First-principles data

According to PET-OMAD-S (machine-learned potential), Sc3Y3C2 (C2) has a bulk modulus of 59 GPa.